Simulation summary

DFT-HSE06 run on monoclinic HfO2, oxygen-site sulfur (S_O), charge +3, spin 1/2, on the O site with 3 Hf at a mean 2.08 Å, about C1 symmetry, nucleus: S with 2 O at 1.70 to 1.98 Å and 3 Hf at 2.49 to 2.84 Å, part of the defect and with the most spin (remark: this charge is never the stable one) finished: net spin on the atom (in its Voronoi cell) = 0.498 electrons, net s spin on the atom (in its PAW sphere) = 0.048 electrons, net p spin on the atom (in its PAW sphere) = 0.297 electrons, net d spin on the atom (in its PAW sphere) = 0.016 electrons
DD-PBE0 on HSE06 geometries run on sinoite (N2OSi2), vacancy–hydrogen defect pair (Vac_O–H_i), charge -2, spin 1/2, about C1 symmetry, nucleus: Si with 3 N at 1.79 to 1.83 Å and 1 Si at 2.29 Å, 2.29 Å from the atom with the most spin finished: net spin on the atom (in its Voronoi cell) = 0.227 electrons
PBEsol on HSE06 geometries run on 4H-CSi, germanium–vacancy defect pair (Ge_Si–Vac_C), 4H polytype, charge -1, spin 1/2, on the hexagonal site of C and the hexagonal site of Si, about C1 symmetry, nucleus: Si with 3 C at 1.88 to 1.91 Å, with the most spin finished: net spin on the atom (in its Voronoi cell) = 0.324 electrons
PBEsol on HSE06 geometries run on Si, aluminum–gold defect pair (Al_Si–Au_Si), charge -1, spin 1/2, about Cs symmetry, nucleus: Si with 3 Si at 2.32 to 2.37 Å and 1 Au at 2.40 Å, with the most spin, mean of 2 alike finished: net spin on the atom (in its Voronoi cell) = 0.141 electrons
DFT-HSE06 run on α-quartz O2Si (P3_221, No. 154), vacancy–hydrogen defect pair (Vac_Si–H_i), charge -2, spin 1/2, about C1 symmetry, nucleus: Si with 5 O at 1.63 to 1.87 Å, 1.64 Å from the atom with the most spin finished: net spin on the atom (in its Voronoi cell) = -0.012 electrons, net s spin on the atom (in its PAW sphere) = -0.006 electrons, net p spin on the atom (in its PAW sphere) = -0.010 electrons
DFT-HSE06 run on GaN, oxygen–fluorine defect pair (O_N–F_i), charge +1, spin 1/2, about C1 symmetry, nucleus: Ga with 4 N at 1.95 to 1.96 Å, 2.7 Å from the atom with the most spin (remark: this charge is never the stable one) finished: net spin on the atom (in its Voronoi cell) = -0.001 electrons, net s spin on the atom (in its PAW sphere) = -0.002 electrons, net p spin on the atom (in its PAW sphere) = -0.004 electrons, net d spin on the atom (in its PAW sphere) = 0.002 electrons
r²SCAN on HSE06 geometries run on beta-Si3N4 (P63/m), P on Si's site next to a vacancy of N, charge -1, spin 1/2, on the N site with 3 Si at a mean 1.74 Å, about C1 symmetry, nucleus: Si with 4 N at 1.73 to 1.74 Å, 3.14 Å from the atom with the most spin (remark: this charge is never the stable one) finished: net spin on the atom (in its Voronoi cell) = 0.010 electrons
r²SCAN on HSE06 geometries run on C (Fd-3m), interstitial C next to interstitial C, charge +1, spin 1/2, about C2h symmetry, nucleus: C with 4 C at 1.41 to 1.56 Å, 3.25 Å from the atom with the most spin, mean of 2 alike finished: net spin on the atom (in its Voronoi cell) = 0.020 electrons
PBEsol on HSE06 geometries run on GaP, gallium vacancy defect (Vac_Ga), charge 0, spin 3/2, about Td symmetry, nucleus: Ga with 4 P at 2.36 Å, 4.58 Å from the atom with the most spin, mean of 12 alike finished: net spin on the atom (in its Voronoi cell) = 0.000 electrons
r²SCAN on HSE06 geometries run on bixbyite O3Y2, yttrium vacancy defect (Vac_Y), charge 0, spin 1/2, on the Y site with 6 O at a mean 2.28 Å, about C2 symmetry, nucleus: Y with 6 O at 2.16 to 2.57 Å, 2.57 Å from the atom with the most spin, mean of 2 alike finished: net spin on the atom (in its Voronoi cell) = -0.001 electrons
PBEsol on HSE06 geometries run on tetragonal rutile O2Sn, nitrogen–hydrogen defect pair (N_O–H_i), charge +1, spin 1/2, about Cs symmetry, nucleus: Sn with 5 O at 2.02 to 2.24 Å and 1 N at 2.10 Å, 2.1 Å from the atom with the most spin, mean of 2 alike (remark: a lower, rearranged state exists) finished: net spin on the atom (in its Voronoi cell) = -0.005 electrons
DFT-HSE06 run on ordered Hf0.5Zr0.5O2 (Pc, No. 7), aluminum–vacancy defect pair (Al_Hf–Vac_O), polar orthorhombic phase, Hf and Zr in alternate (001) planes, charge +2, spin 1/2, on the O site with 2 Hf and 2 Zr at a mean 2.19 Å, about C1 symmetry, nucleus: Hf with 7 O at 2.04 to 2.50 Å, 2.5 Å from the atom with the most spin finished: net spin on the atom (in its Voronoi cell) = -0.005 electrons, net d spin on the atom (in its PAW sphere) = -0.005 electrons